Calculated properties

formula & space group & case & method & shear modulus of elasticity [GPa] & Young's modulus E [GPa] & experimental value \\
\hline
Cs2 F6 Na1 Tl1 & Fm$\bar{3}$m, No. 225 & - & DFT-r2SCAN & 21 & 54 & - \\
BaYCuS3 & Cmcm & - & DFT-r2SCAN & 31 & 79 & - \\
Ca1 Mn2 O6 Sn1 & R3, No. 146 & - & r2SCAN+U & 65 & 170 & - \\
Ca1 Pb1 Se2 & P4/mmm, No. 123 & - & r2SCAN+rVV10 & 31.3 & 79 & - \\
Fe1 H6 Mg2 & Fm$\bar{3}$m, No. 225 & - & DFT-r2SCAN & 67 & 159 & - \\
H7 Rh2 Sr1 & Cmmm, No. 65 & - & DFT-r2SCAN & 43 & 112 & - \\
Cd1 Pd1 Sb1 & F$\bar{4}$3m, No. 216 & - & DFT-r2SCAN & 24 & 66 & - \\
P1 Ti1 V1 & Pnma, No. 62 & - & r2SCAN+rVV10 & 128 & 317 & - \\
Hg1 Mg2 Te3 & Cc, No. 9 & - & r2SCAN+rVV10 & 13 & 35 & - \\
H1 O1 Rb1 & P2$_1$/m, No. 11 & - & DFT-r2SCAN & 9 & 25 & - \\
Cr2 Ni9 Ti1 & P4/mmm, No. 123 & - & DFT-PBEsol & 114 & 293 & - \\
Nd1 Sb1 & Fm$\bar{3}$m, No. 225 & - & r2SCAN+rVV10 & 37.6 & 93.7 & - \\
Li1 Mn1 O4 & P2$_1$/c, No. 14 & spin-unpolarized & r2SCAN+rVV10 & 19.8 & 50.8 & - \\
D019 Ni$_3$In & - & - & DFT-r2SCAN & 65 & 173 & - \\
NaNi3O5 & Pnma & - & DFT-r2SCAN & 68 & 175 & - \\
Au1 Rh2 Y2 & Cmmm, No. 65 & - & DFT-r2SCAN & 26 & 71 & - \\
Ge1 Pd1 Ti6 & Pm$\bar{3}$, No. 200 & - & DFT-r2SCAN & 62 & 162 & - \\
rock-salt LaSb & Fm-3m & no spin & DFT-r2SCAN & 33 & 82.6 & - \\
C5 Ti6 & C2/m, No. 12 & - & DFT-r2SCAN & 173 & 409 & - \\
Ag8 Ce1 Te6 & R$\bar{3}$, No. 148 & - & r2SCAN+rVV10 & 15.6 & 41 & - \\
full-Heusler Cu$_2$MnSn & - & - & DFT-r2SCAN & 31 & 84 & - \\
Ir3Te8 & R-3 & - & r2SCAN+rVV10 & 58.8 & 142 & - \\
rock-salt HfN & - & - & DFT-r2SCAN & 166 & 416 & shear modulus = 202 GPa (cubic), Young's modulus = 420 GPa (ceramic, 298 K, 5% porosity) \\
B1 Ga1 Mn2 O5 & Pbam, No. 55 & - & r2SCAN+U & 62.5 & 167 & - \\